Calculated properties

Mg$_2$YGe$_2$ (I4/mmm, no. 139) by hybrid DFT (HSE06) → average DOS within approximately ±0.4 eV of the Fermi level 0.355 states/eV per atom
MgLa$_2$Zn$_4$In$_3$ (C222, no. 21), Ge substituting for In ($\mathrm{Ge_{In}}$) (4-fold site), 1 out of 9 by DFT (r2SCAN) → average DOS within approximately ±0.4 eV of the Fermi level 0.343 states/eV per atom
NbSn4S8Se2 (P-3m1), Bi substituting for Sn (next to 3 S and 3 Se), 1 in 16 by DFT (LDA) → average DOS within approximately ±0.4 eV of the Fermi level 0.227 states/eV per atom
Ti$_2$CrTa$_3$C$_6$ (C2/m, no. 12) by DFT-PBEsol → average DOS within approximately ±0.4 eV of the Fermi level 0.361 states/eV per atom, electron spin polarization in an energy window around E$_F$ 10.98 %, largest local magnetic moment (spin contribution) 1.434 Bohr magnetons
Mg$_5$PdZn$_2$ (Fmmm, no. 69), Ag substituting for Pd ($\mathrm{Ag_{Pd}}$), 1 out of 8 by DFT (r2SCAN) → average DOS within approximately ±0.4 eV of the Fermi level 0.301 states/eV per atom
La$_2$Pd$_4$Ga$_3$Si (C222, no. 21), Hg substituting for Ga ($\mathrm{Hg_{Ga}}$) (4-fold site), 1 out of 9 by hybrid DFT (HSE06) → average DOS within approximately ±0.4 eV of the Fermi level 0.447 states/eV per atom
Ti$_2$PdZn (F$\bar{4}$3m, no. 216), Ga substituting for Zn ($\mathrm{Ga_{Zn}}$), 1 out of 8 by hybrid DFT (HSE06) → average DOS within approximately ±0.4 eV of the Fermi level 0.571 states/eV per atom, electron spin polarization in an energy window around E$_F$ 32.79 %, total magnetic moment per cell 21.84 Bohr magnetons, largest local magnetic moment (spin contribution) 1.385 Bohr magnetons
LaHfP$_2$ (R$\bar{3}$m, no. 166) by DFT-PBEsol → average DOS within approximately ±0.4 eV of the Fermi level 0.352 states/eV per atom